DFT results

SnAg$_2$RaS$_4$ (010) surface (space group I222), 10.8 Å slab by HSE06 => valence band maximum below the vacuum level 6.11 eV
weissbergite (TlSbS2) (space group P-1), (100) surface, 8.6 Å film by r²SCAN+SOC => valence band maximum below the vacuum level 5.23 eV
CuScBaTe$_3$ (110) surface (space group P2$_1$/m), 7.6 Å slab by AM05 => valence band maximum below the vacuum level 3.95 eV
CoTeI (space group C2/m), two-dimensional crystal, 1L nanosheet by rVV10 => valence band maximum below the vacuum level 5.08 eV
GaZn$_2$AgS$_4$, thin film exposing the (100) face, ~11 Å thick ({110} of the parent tetragonal lattice), outermost S replaced by O by HISS+SOC => valence band maximum below the vacuum level 7.77 eV
Bi$_2$CaF$_8$, thin film exposing the (100) face, ~8 Å thick, indexed on the ordered crystal's axes, outermost F replaced by H by r2SCAN => valence band maximum below the vacuum level 6.10 eV
Bi3SbTe6 (space group P21/m), (010) surface, 8.6 Å film by LDA => valence band maximum below the vacuum level 5.11 eV
Sc5Ga2N7 (space group C2/m), (100) surface, 9.8 Å film by LDA => valence band maximum below the vacuum level 5.25 eV
magnesium sulfide (MgS) (space group P4$_2$/mnm), (101) slab, 10.5 Å slab by TASK => valence band maximum below the vacuum level 6.56 eV
RhTeCl (space group C2/m), two-dimensional crystal, 2 layers thick by optB88-vdW => valence band maximum below the vacuum level 5.41 eV
AlIn$_2$NAs$_2$ (11$\bar{2}$0) surface (space group P3m1), 7.9 Å slab by PBEsol => valence band maximum below the vacuum level 5.10 eV
Al$_4$GaSb$_5$ (100) surface (space group I$\bar{4}$m2), 6.5 Å slab by r2SCAN => valence band maximum below the vacuum level 5.08 eV